With ωB97X-D3(BJ), we obtain for gaseous SOBr⁻ (triplet, anion of: bromooxosulfur) (remark: a ground state's spin is unsure) a Hirshfeld charge on S of 0.12 e, a Hirshfeld charge on O of -0.30 e, a Hirshfeld charge on Br of -0.82 e, a Hirshfeld spin on S of 1.30, a Hirshfeld spin on O of 0.66 and a Hirshfeld spin on Br of 0.04.

Calculations on gaseous S(OH)⁺ (triplet, cation of: hydroxosulfur) with ωB97X-D3(BJ) yield a Hirshfeld charge on S of 0.72 e, a sum of Hirshfeld atomic charges over the OH ligand of 0.28 e, a Hirshfeld spin on S of 1.60 and an integrated spin density on the OH ligand (Hirshfeld partitioning) of 0.40.

With ωB97X-D3(BJ), we obtain for gaseous SFCl⁺ (doublet, cation of: chlorofluorosulfur) a Hirshfeld charge on S of 0.64 e, a Hirshfeld charge on F of 0.05 e, a Hirshfeld charge on Cl of 0.32 e, a Hirshfeld spin on S of 0.66, a Hirshfeld spin on F of 0.11 and a Hirshfeld spin on Cl of 0.23.

Calculations on gaseous SF3⁻ (singlet, anion of: sulfur trifluoride) with ωB97X-D3(BJ) yield a Hirshfeld charge on S of -0.04 e, a least positive fluorine partial atomic charge (Hirshfeld) of -0.38 e and a max. Hirshfeld charge on one F atom of -0.20 e.

Calculations on gaseous SF3Br⁺ (doublet, cation of: bromotrifluorosulfur) with ωB97X-D3(BJ) yield a Hirshfeld charge on S of 0.71 e, a least positive fluorine partial atomic charge (Hirshfeld) of 0.03 e, a max. Hirshfeld charge on one F atom of 0.04 e, a Hirshfeld charge on Br of 0.17 e, a Hirshfeld spin on S of 0.00 and a Hirshfeld spin population ρ_spin of each F of 0.00.